Simulation summary

compound & symmetry & system & theory & remark & result \\
\hline
orthorhombic Mg3O4Zn & Pmm2 & in-plane biaxial strain of +0.75%, (010) orientation ({0001} in the parent hexagonal cell) & r2SCAN0 & - & calculated largest gap near E_F 4.583 eV; calculated electronic gap between occupied and empty levels 4.583 eV \\
NbMoN2 & P-6m2 & W substituting for Mo, 1 in 9 & r2SCAN & - & electronic density of states near the Fermi level (within about 0.4 eV) 0.554 states/eV per atom \\
orthorhombic CoNiRu2 & Pmmm & (110) surface plane, 8.4-Å-thick slab & r2SCAN+rVV10 & doubtful & magnetization M 0.53 μ_B/atom \\
rhombohedral Ga2PSb & R3m & Hg on the Ga site (next to 1 P and 3 Sb), 1/16 substitution & PBEsol & - & unit cell dimension a 4.081 Å; cell length c 40.60 Å; average distance from the dopant site to its 4 nearest neighbors 2.646 Å; volume change per atom 0.770 % \\